compound & space group & method & wavelength of the dip in R(λ) [nm] & minimum reflectance of the dip [%] \\
\hline
Ho4CoCd & F-43m & DFT (r2SCAN) & 610 & 51 \\
ZnMgCa & P$\bar{6}$2m, hexagonal & DFT (r2SCAN) & 610 & 65 \\
Ru$_2$Ca$_3$Ge$_4$ & C2/m, monoclinic & DFT (r2SCAN) & 570 & 42 \\
CuFeMn$_2$N & P4/mmm, tetragonal & DFT (r2SCAN) & 450 & 40 \\
filled skutterudite Fe$_4$YP$_{12}$ & - & DFT (r2SCAN) & 480 & 44 \\
Y$_5$SbSe$_4$ & Immm, orthorhombic & r²SCAN+rVV10 & 540 & 14 \\
Bi$_8$Ag$_3$Ca$_4$ & P$\bar{4}$m2, tetragonal & r²SCAN+rVV10 & 490 & 34 \\
ZnPtSrBa & R3m, rhombohedral & r²SCAN+rVV10 & 410 & 26 \\